DFT results

## potassium rhodium phosphide KRh2P2 (I4/mmm)
r2SCAN results
E_f: -0.9 eV per atom